Crystal, Space group, Theory, Remark, Result
In2B2As3Sb, "Fmm2, No. 42", PBEsol+D3(BJ), -, mean density of states in a window of roughly ±0.2 eV centred on EF 0.081 states/eV per atom
Ni4AgCu, "Amm2, No. 38", HSE, -, mean density of states in a window of roughly ±0.2 eV centred on EF 0.279 states/eV per atom; degree of spin polarisation around EF -5.99 %; highest spin magnetic moment among all atomic sites 0.982 Bohr magnetons
Hf2ZrGe2, "P4/mbm, No. 127", r²SCAN, -, mean density of states in a window of roughly ±0.2 eV centred on EF 0.668 states/eV per atom
ErPdAs2, "P4/nmm, No. 129", GGA-PBEsol, not the ground state, mean density of states in a window of roughly ±0.2 eV centred on EF 2.301 states/eV per atom; degree of spin polarisation around EF -71.21 %; highest spin magnetic moment among all atomic sites 2.542 Bohr magnetons